r2SCAN predicts that the (01-18) surface of CuZnS2 [R3m] has a surface energy of 0.54 J/m^2. r2SCAN gives the Mg₆NiO₈(211) surface [Fm-3m] (no spin) a surface energy of 2.43 J/m^2. r2SCAN predicts that the cubic Laves phase CuBe₂(211) surface has a surface energy of 2.51 J/m^2. r2SCAN predicts that the SnGeSe₂(10-11) surface [R3m] has a surface energy of 0.26 J/m^2. r²SCAN+rVV10 predicts that the oxygen difluoride(102) surface [Aea2] has a surface energy of 0.10 J/m^2. r2SCAN predicts that the orthorhombic perovskite calcium iridate(001) surface has a surface energy of 1.50 J/m^2. r2SCAN predicts that the (112) surface of NbGa2Al [I4/mmm] has a surface energy of 1.53 J/m^2. r2SCAN predicts that the Ba₅In₂Se₈(110) surface [Fmm2] has a surface energy of 0.34 J/m^2. r2SCAN predicts that the (100) surface of Na₉Sr(CN₂)₅(N₃) [P4/mmm] has a surface energy of 0.56 J/m^2. r2SCAN predicts that the Ti₃ON(11-23) surface [R-3] has a surface energy of 1.89 J/m^2. PBEsol predicts that the TiWN₂(10-13) surface [P6₃/mmc] has a surface energy of 1.59 J/m^2. r2SCAN gives the Mg₂ZnN₂(21-30) surface [P6₃/mmc] a surface energy of 1.57 J/m^2. r2SCAN gives the hR24-tungsten triboride(10-11) surface [R-3m] a surface energy of 2.89 J/m^2. r2SCAN predicts that the CaRhIr(013) surface [Imma] has a surface energy of 1.69 J/m^2. r2SCAN predicts that the Co₃NiB₂(100) surface [Pma2] has a surface energy of 2.79 J/m^2. r2SCAN predicts that the (10-11) surface of RbPbNb3WO12 [R3m] has a surface energy of 0.62 J/m^2. r2SCAN predicts that the (111) surface of ZrW2O8 [C2/c] has a surface energy of 0.80 J/m^2. r²SCAN+rVV10 predicts that the gallium monophosphide(311) surface (remark: may be polar) has a surface energy of 1.29 J/m^2. When GaP (zinc-blende, F-43m) is measured, the surface energy is 1.9 J/m² ((110) face). r2SCAN gives the Bi₂Cu₃PdO₇(10-1) surface [P2/m] (remark: may be polar) a surface energy of 0.90 J/m^2. r2SCAN gives the Ti₂SnO₆(21-31) surface [P-31m] a surface energy of 1.13 J/m^2. r²SCAN+rVV10 predicts that the ThSeS(111) surface [F-43m] has a surface energy of 0.61 J/m^2. r²SCAN+rVV10 predicts that the TlI₂(001) surface [P2₁/c] has a surface energy of 0.18 J/m^2. r2SCAN predicts that the C15 HfCo₂(311) surface has a surface energy of 2.53 J/m^2. r²SCAN+rVV10 predicts that the (0001) surface of Ag2Zr(PO4)2 [P-3] has a surface energy of 0.55 J/m^2.